AgScF4 (#140) | DFT-r2SCAN | magnetic moment per atom 0.00 μB/atom